DFT results

B<sub>5</sub>CSi in #12, (22-1)-oriented surface by r2SCAN → surface energy 3.15 J/m^2
As<sub>2</sub>CdRbTi in #67 by r2SCAN → calculated bandgap energy 0.29 eV
As<sub>2</sub>Rh<sub>5</sub> in #185 by r²SCAN+rVV10 → total magnetic moment per atom 0.00 μB/atom
AlGeZr<sub>6</sub> in #8 by r2SCAN → maximum local moment m<sub>max</sub> 0.27 μ_B, saturation magnetisation μ_0M_s 0.00 T, spin polarization ratio at the Fermi energy (absolute value) 2 %
FeO<sub>4</sub>ScZn in #91 by r²SCAN+U → total magnetic moment per atom 0.00 μB/atom
Lu2TiO5 in Pnma by r²SCAN+U → total magnetic moment per atom 0.00 μB/atom
AuCo<sub>3</sub> in #57 by r2SCAN → mass density 12.50 g/cc, ΔE vs. competing phases 33 meV atom⁻¹, E<sub>coh</sub> per atom 4.37 eV atom⁻¹, density of states at the Fermi level 0.63 per eV per atom
silicon diphosphate in #4, spin-paired calculation by r2SCAN → ΔH<sub>f</sub> -2.44 eV atom⁻¹
CF<sub>7</sub>Y in #14 by r²SCAN+rVV10 → mass density 3.82 g/cc, ΔE vs. competing phases 45 meV atom⁻¹, E<sub>coh</sub> per atom 5.13 eV atom⁻¹
NbO<sub>4</sub>Zr in #12 by r2SCAN → maximum local moment m<sub>max</sub> 0.44 μ_B, saturation magnetisation μ_0M_s 0.16 T
calcium dicarbide in #3 by r2SCAN → ΔH<sub>f</sub> -0.08 eV atom⁻¹ [experimental value: CaC2 (C11, I4/mmm): formation enthalpy = -59.8 kJ/mol, or -0.207 eV/atom (298 K)]
GeO<sub>7</sub>V<sub>2</sub> in #15 by r²SCAN+rVV10 → mass density 4.88 g/cc, ΔE vs. competing phases 22 meV atom⁻¹, E<sub>coh</sub> per atom 5.69 eV atom⁻¹